Simulation summary

Crystal, Symmetry, Method, Remark, net spin moment [μ_B/atom]
F11 Li3 Ni5 O1, P1, r2SCAN+U, -, 0.10
Fe4 O1 Te5, Pmc21, r2SCAN meta-GGA, -, 0.00
At6 Cd1 Fr2 Sr1, P21/c, r2SCAN+rVV10, -, 0.00
Au1 Mn1 P1 Ti1, P4/nmm, r2SCAN+rVV10, the magnetic order is undecided, 0.19